DFT results

Task: estimate the r2SCAN+U result for a (11-20)-oriented surface of Mn1 O6 Pd1 Te1 (P312) (on: cation).
Answer: adsorption energy of NH3 on a metal or metalloid ion -1.66 eV

Task: estimate the r2SCAN+U result for a (001)-oriented surface of Au1 Cr1 O6 Pt2 (C2/m) (on: cation).
Answer: adsorption energy of NH3 on a metal or metalloid ion -2.30 eV

Task: estimate the r2SCAN+U result for a (011)-oriented surface of magnesium chromate (MgCrO4) (Cmcm) (on: cation).
Answer: adsorption energy of NH3 on a metal or metalloid ion -1.15 eV

Q: What does r2SCAN+U give for a (10-14)-oriented surface of ilmenite nickel titanate (R-3) (on: cation)?
A: The adsorption energy of NH3 on a metal or metalloid ion is -1.19 eV.